Calculated properties

TaK2SBr5 [I4mm] was studied in r²SCAN (remark: doubtful), where its average electron effective mass equals 1.19 m₀.
Within SevenNet-l3i5 (machine-learned potential), In9ScCa2 [I4/mmm] is found to have a Hill-averaged shear modulus G_H of 10.78 GPa, a Young's modulus E in the Hill approximation of 29.65 GPa, an elastic constant C11 of 54.89 GPa, an elastic constant C12 of 30.65 GPa, an elastic constant C13 of 33.87 GPa and an elastic constant C33 of 51.69 GPa.
Measurements on unstrained Sb2Se3 (Pnma) find an electron mass of 2.2 m_e. Within rev-vdW-DF2, orthorhombic Sb2Se3 [Pnma] (shear strain of +3% between the [001] and [010] directions) is found to have an average electron effective mass of 0.40 m₀.
Within r²SCAN, Ti2ZrSr3O9 [P-3m1] (in the Ba3ZrTi2O9 lattice) is found to have a hole effective mass m_h* harmonically averaged over directions of 1.250 m₀.